First-principles data

compound  case  theory  remark  log10 of the equilibrium fractional coverage by the intact molecule at 250 °C, ignoring reactions
amorphous HfO<sub>2</sub> surface with an OH density of 6.7 nm⁻²  HfCl4 adsorbed on a full inhibitor layer of phenylphosphonic acid (bound by PhPO3H2 + OH* → PC6H5O3* + H* + H2O; 3.3 per nm²), 1.19 nm² cell, gas at 10 Pa  transition-state theory on HSE06-D3(BJ)//r2SCAN+rVV10  not checked against measurements; it binds more strongly between the inhibitors; one patch of a glass that a learned potential made; rates may be too high at low temperature; with estimated vibrations  -2.9